DFT results

NpRh2Ge2 (I4/mmm) (+1.5% uniaxial strain along [001]) was studied in DFT (PBEsol), where its mean transverse strain equals -0.440 %.
Within r2SCAN meta-GGA, tetragonal BaAl2ZrO6 (I-42m, tetragonal) is found to have a volume of 11 Å³ per atom.
Within r2SCAN meta-GGA, MoWGe4 (F222) is found to have a volume of 15 Å³ per atom.
Within HSE06 hybrid DFT, monoclinic silicon disulfide (P2_1/c, monoclinic) (using the GeS2 cell parameters) is found to have a calculated band gap of 3.9 eV.
Within DFT (PBEsol), hexagonal ordered ScP0.5Sb0.5 (P6_3/mmc, hexagonal) (using the Sc2PBi cell parameters) is found to have a bulk modulus of 74 GPa.
rhombohedral Mg3Sn2S2Te3 (R3m, rhombohedral) was studied in HSE06 hybrid DFT, where its calculated smallest direct gap equals 1.037 eV.
Within HSE12s, C14 Mo2Co3Si (using the Mn2Co3Si cell parameters) is found to have a density of states within about 0.4 eV of the Fermi level of 0.504 states/eV per atom.
cubic GaGe (F-43m, cubic) was studied in DFT (PBEsol), where its volume equals 23 Å³ per atom.
Within r²SCAN+rVV10, rhombohedral Cd2AlIn3S8 (R-3m, rhombohedral) is found to have a mean electron effective mass of 0.16 electron masses.
rhombohedral Al5N2As2Sb (R3m, rhombohedral) was studied in PET-OMAD-S (machine-learned potential), where its elastic constant C44 equals 32.02 GPa, its Poisson's ratio (Hill average) equals 0.335, its longitudinal speed of sound in a polycrystal equals 5.383 km/s, its transverse speed of sound in a polycrystal equals 2.684 km/s and its elastic Debye temperature equals 341.1 K.
Within r2SCAN meta-GGA, monoclinic Ti2W3Ni (C2, monoclinic) (2 GPa) is found to have a lattice constant a of 5.229 Å, a lattice constant b of 7.991 Å, a lattice constant c of 5.037 Å, a density of 12.81 g/cm³, a mean distance to the nearest neighbour of 2.606 Å and a shortest distance from Ti to its first shell of neighbours of 2.605 Å.
Within PET-OMAD-S (machine-learned potential), monoclinic Mg6Pd8BiAs (P2/m, monoclinic) is found to have a volume of 16 Å³ per atom.